{"compound": "β-Ga2O3", "space_group": "C2/m", "system": "Be–Mg defect pair (Be_Ga–Mg_Ga), charge -1, spin 1/2, on the Ga site with 4 O at a mean 1.84 Å and the Ga site with 6 O at a mean 2.00 Å, about C1 symmetry, nucleus: O with 1 Be at 1.73 Å, 1 Ga at 1.91 Å and 1 Mg at 2.17 Å, with the most spin", "method": "HSE06", "principal ¹⁷O hyperfine value (smallest in size) [MHz]": 69.0, "principal ¹⁷O hyperfine value (middle in size) [MHz]": 71.5, "principal ¹⁷O hyperfine value (largest in size) [MHz]": -310, "core-polarization part of the isotropic ¹⁷O hyperfine coupling [MHz]": 108}
{"compound": "rhombohedral LaAlO3", "space_group": "R-3c", "system": "interstitial As", "method": "DD-RSH-CAM", "remark": "a lower state may be missing; r2SCAN misplaces the host's 4f levels; the host's gap may be too wide; this method missed its lab check", "transition level above valence band (+3/+1) [eV]": 3.25, "transition level below conduction band (+3/+1) [eV]": 3.17, "transition level above valence band (+1/-1) [eV]": 4.66, "transition level below conduction band (+1/-1) [eV]": 1.76}
{"compound": "4H-SiC", "system": "C–Mg defect pair (C_Si–Mg_Si), 4H polytype, charge 0, spin 1, on the hexagonal site of Si and the quasi-cubic site of Si, about C1 symmetry", "method": "PBEsol on HSE06 geometries", "remark": "such values missed their lab check; the ground state is unsure; not corrected for spin contamination", "zero-field splitting D (spin-spin part only) [MHz]": 1165, "size of the zero-field splitting E (spin-spin part only) [MHz]": 221}
{"compound": "amorphous In-Zn mixed oxide with a molar In-to-Zn ratio of 1:2", "system": "O atom (bonded to 2 In and 1 Zn; 2.84 Å from the defect) at an O vacancy holding one H (charge -1; as H on metal; the missing O was bonded to 3 In and 2 Zn; nearest metals In at 1.8 Å, Zn at 2.1 Å, In at 2.3 Å, In at 2.8 Å and Zn at 2.9 Å)", "method": "r2SCAN", "remark": "such values missed their lab check; a learned potential made the glass; it may ionize in a larger cell; metals trap two of the electrons, and in HSE06 such forms are almost never as stable as charge +1", "quadrupole coupling C_Q of ¹⁷O [MHz]": 3.33, "field-gradient asymmetry η": 0.61}
{"compound": "amorphous Zr2Al2O7 network", "system": "one Ne atom", "method": "PBE0-D3(BJ) on r²SCAN+rVV10 geometries", "remark": "not checked against measurements; a learned potential made the glass; in some cells counted from a lower form of the glass", "barrier to permeation (highest point of the easiest path through the glass, relative to the free gas, median over 5 cells) [eV]": 2.97, "barrier to diffusion (highest point of the easiest path through the glass, relative to the lowest site, median over 5 cells) [eV]": 2.29}
{"compound": "cleavage of the Si-N bond of Si(NH2)2-NH in ring Si(NH2)2NH(SiH2NH), a cluster model of silicon nitride, by HF plus H3O⁺ in water", "system": "3 further explicit waters, etchant at 1 mol/L, its parts already together, associative path", "method": "LC-ωPBE-D3(BJ)/SMD//B3LYP-D4", "remark": "this method missed its lab check; ωB97M-V's Si-N barriers are far below those from measured etch rates", "Gibbs energy barrier at 25 °C (largest rise from the reactants or any minimum reached first, even off the path) [kJ/mol]": 18.1, "log10 of the Eyring rate per bond in s⁻¹ (25 °C, 1 mol/L of preassociated etchant)": 9.6}
{"compound": "HfZrO4", "space_group": "Pc", "system": "Al–Y defect pair (Al_Hf–Y_Hf), polar orthorhombic phase, Hf and Zr in alternate (001) planes, charge -2, atom: Al with 6 O at 1.90 to 2.05 Å, part of the defect", "method": "r²SCAN ΔSCF", "remark": "such values missed their lab check, which had only other elements", "core-level Al 2p binding-energy shift (relative to Al on Hf's site at charge -1) [eV]": -0.24, "initial-state part of the Al 2p shift (relative to Al on Hf's site at charge -1) [eV]": -0.25, "final-state (screening) part of the Al 2p shift (relative to Al on Hf's site at charge -1) [eV]": 0.01}
{"compound": "bare rutile GeO2(110)", "system": "ordered monolayer of the thiol C10H5F17S (R-SH → RS* + H*, R = 1H,1H,2H,2H-perfluorodecyl, H* on a surface anion), 2.8 molecules per nm², 1 per cell", "method": "rev-vdW-DF2", "remark": "this kind of calculation missed its lab check; sensitive to the slab's thickness; such changes were mostly too negative", "change in work function on coating (the step in the vacuum level, with no band bending) [eV]": -0.75}
{"compound": "gaseous SnHF2", "system": "name: difluorohydridotin", "method": "binary-encounter-Bethe (BEB) theory on G0W0 levels//ωB97X-D3(BJ)", "remark": "not checked against measurements", "total electron-impact ionization cross section at 12 eV [Å²]": 0.124, "total electron-impact ionization cross section at 15 eV [Å²]": 0.450, "total electron-impact ionization cross section at 20 eV [Å²]": 1.75, "total electron-impact ionization cross section at 30 eV [Å²]": 3.73, "total electron-impact ionization cross section at 50 eV [Å²]": 5.54, "total electron-impact ionization cross section at 70 eV [Å²]": 6.13}
{"compound": "Ti2N", "space_group": "P42/mnm", "system": "interstitial Re", "method": "PBEsol on r²SCAN geometries", "remark": "not checked against measurements; a lower, disordered structure isn't counted", "solution energy (against bulk Re) [eV]": 6.02}
{"compound": "thermal ALD of Mo5Si3 on Si-terminated Mo5Si3(110) from MoCl5, then Si3H8", "system": "doses: 10 Pa for 2 s then 100 Pa for 10 s, with 5 s purges", "method": "a mean-field microkinetic model on RPBE//rev-vdW-DF2 (worse than guessing on published processes)", "remark": "this model missed its lab check; some by-products' volatility is assumed; no growth of Mo5Si3; that may be false, as this functional puts deposition too far uphill; the amount may depend on the film's assumed reach", "net Mo growth per cycle (200 °C) [atoms/nm²]": 0.00, "net Si growth per cycle (200 °C) [atoms/nm²]": 0.00, "net Mo growth per cycle (300 °C) [atoms/nm²]": 0.00, "net Si growth per cycle (300 °C) [atoms/nm²]": 0.00, "net Mo growth per cycle (400 °C) [atoms/nm²]": -0.064, "net Si growth per cycle (400 °C) [atoms/nm²]": -0.038}
{"compound": "monoclinic ZrO2", "space_group": "P21/c", "system": "Ni-for-Zr substitution, charge -1, spin 1/2, about C1 symmetry", "method": "HSE06", "net spin on all the Ni atoms [electrons]": 1.03, "net spin on all the O atoms [electrons]": -0.05, "net spin on all the Zr atoms [electrons]": 0.01}
{"compound": "interstitial H near the interface of HfO2 on Ge(001)", "system": "1.2 Å into the Ge from interface 2, the lower (001) face of Ge against HfO2, bonded to 1 O at charge +1, bonded to 1 O at charge -1", "method": "HSE06", "remark": "one site in one model", "net spin moment (charge state 0) [μB]": 1, "length of the H atom's shortest bond, to Ge (charge state 0) [Å]": 1.544, "intrinsic atomic orbital (IAO) charge of the H atom (charge state 0) [e]": -0.04, "largest Hirshfeld spin of one atom, on Ge (charge state 0) [μB]": 0.24}
{"compound": "amorphous In-Ga-Zn oxide (In:Ga:Zn = 5:1:3)", "system": "metal atom (of those within 4 Å) whose 1s level changes most at interstitial H (charge +1)", "method": "r2SCAN", "remark": "such values missed their lab check; a learned potential made the glass; some sites aren't minima in HSE06; some sites include a lasting rearrangement of the glass", "size of the quadrupole coupling C_Q of ⁶⁷Zn (mean over 8 sites where that is Zn) [MHz]": 25.2, "size of the quadrupole coupling C_Q of ⁶⁷Zn (lowest of 8 sites where that is Zn) [MHz]": 17.0, "size of the quadrupole coupling C_Q of ⁶⁷Zn (highest of 8 sites where that is Zn) [MHz]": 46.2, "scatter (1σ) of the size of the quadrupole coupling C_Q of ⁶⁷Zn (over 8 sites where that is Zn) [MHz]": 10.9}
{"compound": "the reaction Si(CH3)2(OC(CH3)(CHC(CH3)(O)))* → Si(CH3)(OC(CH3)(CHC(CH3)(O)))* + CH3* on Cu(111)", "method": "RPBE//rev-vdW-DF2", "activation barrier from the adsorbed reactant [eV]": 1.39}
{"compound": "the reaction Co(iPr-dad)2* → Co(CH3CH(CH3)NCHCNCH(CH3)CH3)(iPr-dad)* + H* on Co/Si-terminated CoSi(100) precovered with 0.6 iPr-dad per nm²", "system": "1.56 nm² cell, iPr-dad: 1,4-diisopropyl-1,4-diazabutadiene", "method": "rev-vdW-DF2", "remark": "this method missed its lab check on clean surfaces' barriers", "activation barrier from the adsorbed reactant [eV]": 0.54, "energy of the transition state less that on the clean surface, both relative to the gas [eV]": 0.11}
{"compound": "TS1 for Si–N bond cleavage in SiF3–NHSiH3 (silicon nitride cluster model) by OH⁻ in water", "system": "4 further explicit waters, etchant at 1 mol/L, associative path; at this point: Si-O forms and H transfer", "method": "B3LYP-D4/C-PCM", "remark": "the vibrations don't confirm a saddle", "Si-N distance (bond to the leaving group) [Å]": 1.659, "magnitude of the imaginary frequency [cm-1]": 20, "Si-O distance (forming bond) [Å]": 3.050, "angle between the forming bond and the bond to the leaving group [degrees]": 79}
{"compound": "amorphous Ga-Zn mixed oxide with a molar Ga-to-Zn ratio of 1:5", "system": "Ga atom (neighbours O at 1.83, 1.84 and 1.86 Å; H at 1.60 Å; nearest metal Zn at 2.89 Å; 1.6 Å from the defect) at an O vacancy holding one H (charge +1; as H on metal; the missing O was bonded to 1 Ga and 3 Zn; nearest metals Ga at 1.8 Å, Zn at 2.0 Å, Zn at 2.5 Å, Zn at 2.7 Å and Ga at 3.2 Å)", "method": "LAK ΔSCF on r²SCAN geometries", "remark": "not checked against measurements; a learned potential made the glass; without the cell's charged background, about 0.2 eV higher per unit of positive charge", "core-level Ga 2p binding-energy shift (relative to its element's mean in the defect-free film) [eV]": 0.43}
{"compound": "one additional Mo atom in an sp²-bonded amorphous BN network", "system": "charge +3, Fermi level at mid-gap, mean over cells' lowest sites", "method": "r2SCAN", "remark": "not checked against measurements; the glass is a bond-switching model; the guest binds to a flaw of the glass in some cells; the glass settled further in some cells", "solution energy (against bulk Mo) [eV]": 5.58, "solution energy (against a free Mo atom) [eV]": -0.04}
{"compound": "TiSi2", "space_group": "Fddd", "system": "C54 structure, axes b < a < c, in hydrostatic tension", "method": "r2SCAN", "strain energy (at 0.8% mean linear strain) [meV/atom]": 3.6, "strain energy (at 2% mean linear strain) [meV/atom]": 21.5, "strain energy (at 4% mean linear strain) [meV/atom]": 80.3, "strain energy (at 6% mean linear strain) [meV/atom]": 168.6, "strain energy (at 8% mean linear strain) [meV/atom]": 279.9}
{"compound": "amorphous GeS2 network", "system": "one triplet O2 molecule, at one cell's bottleneck, centred 2.42 Å from the nearest atom of the undisturbed glass, closest contact O to S 2.94 Å", "method": "r²SCAN on r²SCAN+rVV10 geometries", "remark": "not checked against measurements; a learned potential made the glass; the search can miss sites where the gas takes an electron or reacts; the top is approximate, as no saddle converged", "barrier to permeation (highest point of the easiest path through the glass, relative to the free gas) [eV]": 0.57, "barrier to diffusion (highest point of the easiest path through the glass, relative to the lowest site) [eV]": 0.62}
{"compound": "CdTe", "space_group": "F-43m", "system": "in compression along [110], other stresses relaxed", "method": "r2SCAN", "remark": "past the first instability in r2SCAN", "distance between the Cd-Te neighbours that the load stretches most (at 24% compressive strain) [Å]": 2.855}
{"compound": "amorphous HfO2 film on amorphous InGaZn4O7", "system": "O vacancy (charge +2; 3.7 Å into the amorphous HfO2 from the interface; nearest its centre are O at 0.6 Å, Hf at 1.9 Å and Hf at 2.1 Å) in a stack", "method": "PBEsol on HSE06 geometries", "remark": "atoms' shifts narrowly missed their lab check; one small model of the interface; includes a wider rearrangement of the stack; atoms move off their sites; the defect has rebonded away from its first site", "initial-state O 1s binding-energy shift caused by the defect (one atom 0.6 Å from the defect's centre) [eV]": 0.74, "initial-state Hf 4f binding-energy shift caused by the defect (one atom 1.9 Å from the defect's centre) [eV]": 0.41, "initial-state Hf 4f binding-energy shift caused by the defect (one atom 2.1 Å from the defect's centre) [eV]": 0.10, "initial-state O 1s binding-energy shift caused by the defect (one atom 2.3 Å from the defect's centre) [eV]": 0.22, "initial-state Hf 4f binding-energy shift caused by the defect (one atom 2.4 Å from the defect's centre) [eV]": 0.22, "initial-state O 1s binding-energy shift caused by the defect (one atom 2.5 Å from the defect's centre) [eV]": 0.48}
{"compound": "Ge–Si bond scission in aqueous GeH(OH)2-SiH3, a molecular model of SiGe, by H2O with the aid of H3PO4", "system": "3 further explicit waters, etchant at 1 mol/L, direct path with no adduct", "method": "LC-ωPBE-D3(BJ)/SMD//B3LYP-D4", "remark": "this method missed its lab check; the change with temperature is unreliable; ωB97M-V's barriers for Ge and SiGe are far above those from measured etch rates", "log10 of the Eyring rate per bond in s⁻¹ (80 °C, 1 mol/L of etchant)": -14.1, "log10 of the Eyring rate per bond in s⁻¹ (160 °C, 1 mol/L of etchant)": -11.2}